Simulation summary

AsSeCl [P63mc] by GAM (remark: doubtful) => mean electronic relative permittivity 9.501, long-wavelength refractive index (mean over directions) 3.082
Y2La4Pd3Pt3 [I4/mmm], on the lattice of Ca2La4Pd3Pt3 by r2SCAN+SOC => density of states within about 0.4 eV of the Fermi level 0.688 states/eV per atom
EuIrGe2 [R-3m] by r2SCAN => density of states within about 0.2 eV of the Fermi level 0.873 states/eV per atom, mean Fermi velocity 2.780 10⁵ m/s, spin polarisation near the Fermi level 50.96 %, largest spin moment on one atom 6.405 μB
Zn3Al2Se6 [No. 146] by r2SCAN+D4 => hole mass (harmonic mean over directions) 0.905 m_e
MgIn2Se4 [P-42m] by PET-MAD-S 1.6 (machine-learned potential) => volume 28.7 Å³ per atom
HfTiPd2W2 [No. 44], ε_[010] = +1.5%, uniaxial by r2SCAN (remark: without LO-TO splitting) => highest zone-center phonon frequency 282 cm⁻¹
MgZnCdBeSe4 [No. 82] by evGW0@r2SCAN => calculated band gap 3.40 eV
AlBiTe2 [C2/c] by PBEsol => volume 30.2 Å³ per atom
Fe2NiPb [No. 216] by HSE06 => density of states within about 0.2 eV of the Fermi level 0.360 states/eV per atom, spin polarisation near the Fermi level -33.72 %, largest spin moment on one atom 3.276 μB
FrLuTe2 [P63/mmc] by PET-MAD-S 1.6+D3(BJ) (machine-learned potential) => bulk modulus 30 GPa
BaYO2Cl [No. 99] by PBEsol (remark: without LO-TO splitting) => highest zone-center phonon frequency 439 cm⁻¹
Hf2NbRh6Zn3 [No. 71], ε_[010] = -0.75%, uniaxial by r2SCAN => longest distance from Rh to its first shell of neighbours 3.161 Å, mean transverse strain 0.320 %